| Crystal | Space group | Case | Theory | Remark | Result |
|---|---|---|---|---|---|
| NV⁻ in diamond with back Si at (+1, −2, −0.5)% strain | - | - | r²SCAN energies of spin-polarised determinants | - | zero-spin state above the triplet 0.20 eV |
| Dy₃Ni₆Al₂ | Im-3m, no. 229 | hydrogen interstitial defect | r2SCAN meta-GGA | 4f moments left out | binding energy of one added H atom 1.06 eV; volume that one added H atom takes up -2.5 Å³; change of the cell's net moment with one H atom added 0.00 μB |
| Tl2Cu3AlSe4 | P42/mcm | - | r²SCAN+rVV10 | - | density 7.28 g/cm³; energy above competing phases 23 meV/atom; cohesive energy 3.65 eV/atom |
| Dy₅Pd₂Al | I4/mcm, no. 140 | - | r2SCAN meta-GGA | - | energy of formation -0.6 eV/atom |
| MoTe2, doped with 10^18.5 cm⁻³ Nb, grown at 650 °C with anion share 0.3 | - | - | VASP (PBEsol) | an upper limit | log10 of the compensating charge per cm³ 12 |
| defect chalcopyrite CdAl₂Te₄(1 0 0) slab | I-4, no. 82 | - | HSE06, with the vacuum from r²SCAN+rVV10 | - | ionisation energy by HSE06 6.39 eV; electron affinity by HSE06 at the most stable face 3.92 eV |
| PrFeSi | P4/nmm, no. 129 | - | DFT (PBEsol) | - | density 6.64 g/cm³; states at Fermi level 0.90 per eV per atom |
| Na₂SeO₄ | Fddd, no. 70 | - | r2SCAN meta-GGA | - | hole self-trapping energy 0.95 eV; depth of the self-trapped hole's level 2.51 eV |